Calculated properties

Compound; Theory; Result
Ni(C2H5)Cl/NiAl(100) (Al-terminated); rev-vdW-DF2; "C–C bond length in the adsorbate 1.53 Å; intramolecular Ni–Cl bond length of the adsorbed species 2.35 Å"
CH3CH2CH3 on Al/Cu-terminated θ-CuAl2(101); rev-vdW-DF2; C–C bond length in the adsorbate 1.53 Å